| Crystal | Case | Method | Remark | Kinetic energy of the projectile [eV] |
|---|---|---|---|---|
| clean Ru(0001) surface | one impact of a neutral 5 eV F atom, incident along the normal, aimed at a point 0.1 Å from the highest Ru atom, on a line that passes 0.10 Å from Ru at the top and 1.48 Å from Ru 2.0 Å below the top, slab at 0 K, at the moment of the greatest force on the projectile | r²SCAN molecular dynamics | the total energy wasn't well conserved; one trajectory, not a mean | 0.03 |